Calculated properties

r2SCAN meta-GGA run on Zn interstitial in a-MoN, optimized from starting points in the largest free-volume pockets, avg. over sites (remark: not checked against measurements; a learned potential made the glass) finished: dissolution energy relative to bulk Zn = 0.87 eV
optB86b-vdW on r2SCAN geometries run on AlTi2N [P63/mmc], substitutional vanadium impurity at the aluminum site (remark: not checked against measurements) finished: defect formation energy of dissolved V, chemical potentials fixed by bulk V and bulk Al = 1.48 eV
r2SCAN meta-GGA run on an extra Mg atom in amorphous TaC, relaxed from the largest voids, mean over sites (remark: not checked against measurements; a learned potential made the glass; an estimate, as the glass settled further at some sites; the glass settled further at some sites) finished: dissolution energy relative to bulk Mg = -0.51 eV
rev-vdW-DF2 on r2SCAN+rVV10 geometries run on amorphous phase of TiSi2O6, one CH4 molecule, at the minimum-energy site of one simulation cell, centre 3.2 Å from the closest atom of the guest-free glass, closest contact H···O = 2.72 Å (remark: not checked against measurements; a learned potential made the glass) finished: ΔE_sol (free gas → dissolved state, negative if exothermic) = -0.33 eV
RPBE on r2SCAN geometries run on MoN [Pnma], substitutional magnesium impurity at the molybdenum site, rich limits from the elemental reference phases or the onset of spontaneous vacancy formation, neglecting secondary compound phases (remark: not checked against measurements; the perfect host can distort, which makes this less sure) finished: solution energy of Mg under Mo-rich conditions, relative to bulk Mg = -0.70 eV, solution energy of Mg under N-rich conditions, relative to bulk Mg = -1.14 eV
DD-PBE0 on r2SCAN geometries run on Ba interstitial in a-Si2N2O, charge state 0, averaged over the lowest-energy site in each cell (remark: not checked against measurements; a learned potential made the glass; the guest binds to a flaw of the glass in some cells) finished: E_sol (ref. free Ba atom) = -3.44 eV
RPBE on r2SCAN geometries run on Ta4N5 [I4/m], platinum in an interstitial position (remark: not checked against measurements) finished: dissolution energy of Pt, referenced to bulk Pt = 4.61 eV
DD-PBE0 on r2SCAN geometries run on interstitial Zr in a-SiCN:H with 39 at.% H, +1 charge state, Fermi level at the middle of the gap, averaged over supercells using the most stable site in each (remark: not checked against measurements; the glass is a bond-switching model) finished: E_sol (ref. free Zr atom) = -4.90 eV
r2SCAN on r2SCAN+rVV10 geometries run on amorphous phase of ZnSnO3, one H2O molecule, at the minimum-energy site of one simulation cell, centre 1.18 Å from the closest atom of the guest-free glass, closest contact H···O = 1.39 Å (remark: not checked against measurements; a learned potential made the glass; bonds of the glass change; for the intact gas, which may also react with the glass; the energy may include a settling of the glass) finished: ΔE_sol (free gas → dissolved state, negative if exothermic) = -0.30 eV
PBEsol on r2SCAN geometries run on RuSi [Pm-3m], substitutional manganese impurity at the silicon site, rich limits from the elemental reference phases or the onset of spontaneous vacancy formation, neglecting secondary compound phases (remark: not checked against measurements; may not be converged with the cell's size) finished: solution energy of Mn under Ru-rich conditions, relative to bulk Mn = -0.04 eV, solution energy of Mn under Si-rich conditions, relative to bulk Mn = 0.88 eV
RPBE on r2SCAN geometries run on RhSi [Pnma], interstitial Cd (remark: not checked against measurements; it pushes an atom of Rh off its site) finished: dissolution energy of Cd, referenced to bulk Cd = 3.94 eV
RPBE on rescaled r2SCAN geometries run on Mo2C [Pbcn], S trapped at a vacancy of C, S next to 6 Mo, including the vacancy's formation, S taken from H2S with release of H2, removed C referred to the pure element (remark: not checked against measurements) finished: solution energy without ZPE correction = 2.39 eV, solution energy E_sol with r²SCAN ZPE = 2.33 eV
PBEsol on r2SCAN geometries run on Na interstitial in a-NbN, optimized from starting points in the largest free-volume pockets, avg. over sites (remark: not checked against measurements; a learned potential made the glass; an estimate, as the glass settled further at some sites; the glass settled further at some sites) finished: dissolution energy relative to bulk Na = 1.02 eV
PBEsol on r2SCAN geometries run on ZrC [Fm-3m], substitutional manganese impurity at the carbon site, rich limits from the elemental reference phases or the onset of spontaneous vacancy formation, neglecting secondary compound phases (remark: not checked against measurements) finished: solution energy of Mn under Zr-rich conditions, relative to bulk Mn = 4.97 eV, solution energy of Mn under C-rich conditions, relative to bulk Mn = 5.94 eV
HSE06 on r2SCAN geometries run on W interstitial in a-HfAl2O5, +3 charge state, Fermi level at the middle of the gap, averaged over supercells using the most stable site in each (remark: not checked against measurements; a learned potential made the glass) finished: E_sol (ref. free W atom) = -5.55 eV
PBEsol on r2SCAN geometries run on Nb4N3 [I4/mmm], substitutional iron impurity at the nitrogen site, most favorable crystallographically distinct site (remark: not checked against measurements) finished: Fe impurity formation energy, referenced to bulk Fe and N2 = 5.57 eV